Simulation summary

At the HISS level, La3LuTe2SeS (Pm, No. 6) shows a calculated E_gap of 0.00 eV.

According to r²SCAN+rVV10, C13H6Cl2N3O2 (P21/c, No. 14) has a calculated E_gap of 0.85 eV.

At the DD-r²SCANH level, SrCa5Te6 (C2/m) shows a calculated E_gap of 2.78 eV.

At the r²SCAN level, CsAu2PO4 (I-42m, No. 121) (remark: doubtful: the gap is so narrow that the bands may be crossed or inverted) shows a calculated E_gap of 0.08 eV.

According to HSE12, aluminium diboride (AlB2) (P6/mmm, No. 191) (uniaxial strain ∥ [1-100]: +2%) has a calculated E_gap of 0.00 eV.

According to GW (G0W0@r²SCAN), ordered Rb0.5K0.5P3 (P4/mcc, No. 124) has a calculated E_gap of 2.58 eV.

At the HISS level, Pt5InGe (P4/mmm, No. 123) shows a calculated E_gap of 0.00 eV.

At the r²SCAN level, HfNi6Ge6 (P6/mmm, No. 191) (under biaxial strain of -0.75% in the (0001) plane) shows a calculated E_gap of 0.00 eV.

According to r²SCAN-L, a sheet of Sn2SeTe (-2.4% biaxial strain in its plane) has a calculated E_gap of 0.39 eV.

According to vdW-DF-cx, Hf2Mn (I4/mmm, No. 139) has a calculated E_gap of 0.00 eV.

According to HSEsol, RbVBr6 (F-43m, No. 216) (lattice fixed to that of CsVBr6) has a calculated E_gap of 1.41 eV.

According to HSE12s, tellurium (Te) (P41, No. 76) has a calculated E_gap of 0.53 eV. Experimentally, Te (P3121) has a band gap of 0.33 eV (0 K).

According to HSE06, Ga4Al4P5As3 (P3m1) has a calculated E_gap of 1.79 eV.

According to PBEsol, RuFeCu4 (Pmmm, No. 47) has a calculated E_gap of 0.00 eV.

At the WC level, WTeO6 (Cmmm, No. 65) shows a calculated E_gap of 1.21 eV.

According to DD-r²SCANH, C6F4Br2 (P21/c, No. 14) has a calculated E_gap of 6.24 eV.

At the vdW-DF2 level, K3Ag2AuAs2 (C2/m, No. 12) shows a calculated E_gap of 1.08 eV.

At the PBEsol level, ordered Ge0.75Si0.25C (Pm, No. 6) shows a calculated E_gap of 0.00 eV.

According to HSE06+D3, carbon diselenide (CSe2) (P42/mnm, No. 136) (remark: doubtful: it relaxed to a cell whose proportions differ from the given one's by over 8%) has a calculated E_gap of 3.26 eV.

At the HSE06 level, NaClF (I4/mmm) shows a calculated E_gap of 3.49 eV.

According to HSE06+D3(BJ), Na2La2NCl5 (I4/mmm, No. 139) has a calculated E_gap of 0.54 eV.

According to GLLB-SC, Ca2ZrSnS6 (P21/c, No. 14) has a calculated E_gap of 1.72 eV.

According to HSE06, Ga3PAsSb (P3m1, No. 156) (P3m1-type order, 33% pairs of dissimilar atoms) has a calculated E_gap of 0.46 eV.

At the HSEsol+SOC level, V2ReS6 (Cm) shows a calculated E_gap of 0.00 eV.